compound & symmetry & functional & computed band-gap energy [eV] \\
\hline
Ge₆Ta₂W & C222 & hybrid DFT (HSE06) & 0.00 \\
Sc₄Se₃Si & I4/mmm & HSEsol & 0.00 \\
Ge₂S₄Se₂Te & C2/m & DFT (LDA) & 0.00 \\
ScIn2Te4 & Imma & BEEF-vdW & 0.00 \\